compound	symmetry	system	functional	remark	result
non-crystalline In–Ga–Zn oxide with [In]:[Ga]:[Zn] = 1:3:2	-	Zn atom (bonded to 3 O and 1 H; to 4 O without the defect; 1.66 Å from the defect) at an O vacancy holding two H (charge 0; as two H on metals; the missing O was bonded to 2 Ga and 2 Zn; nearest metals Zn at 1.9 Å, Ga at 2.0 Å, Ga at 2.1 Å, Zn at 2.4 Å and Zn at 3.4 Å)	LAK on r2SCAN geometries	such values missed their lab check; a learned potential made the glass	⁶⁷Zn NMR quadrupolar coupling parameter C_Q -17.3 MHz
ordered Hf0.5Zr0.5O2	Pc	germanium-for-hafnium substitution (Ge_Hf), net spin 1 μB at charge -1 and 0 μB at charge -2	hybrid DFT (HSE06)	one charge is never the lowest (negative U)	(-/2-) thermodynamic transition level above the valence band edge 3.60 eV; (-/2-) thermodynamic transition level below the conduction band edge 2.02 eV
cubic diamond (carbon)	-	substitutional boron paired with substitutional boron (B_C–B_C), charge -1, spin 1/2, about D3d symmetry, nucleus: B with 3 C at 1.56 Å and 1 B at 1.77 Å, part of the defect and with the most spin, mean of 2 alike	DD-PBE0 on HSE06 geometries	-	¹¹B Fermi contact term A_iso 28.5 MHz; ¹¹B anisotropic hyperfine constant b (A∥ = a + 2b) 29.2 MHz; nuclear quadrupole coupling constant of ¹¹B 1.97 MHz; spin density integrated over the atom's Voronoi cell 0.302 electrons
surface step Si2H6* + Cl* → SiH3SiH2* + HCl* on the Co/Si-terminated CoSi(100) surface at a preadsorbed Cl coverage of 8.5 nm⁻²	-	1.17 nm² cell	harmonic transition-state theory on RPBE//rev-vdW-DF2	the surface itself rearranges; the layer rearranges into a higher form than its reference, and a lower one may exist	common logarithm of the rate constant of the back reaction in s⁻¹ per site, at 300 °C and unit coverages -0.5